Computed values

Ba2Pb(PO4)2 [R-3m] by r²SCAN -> net magnetization 0.0 μ_B/atom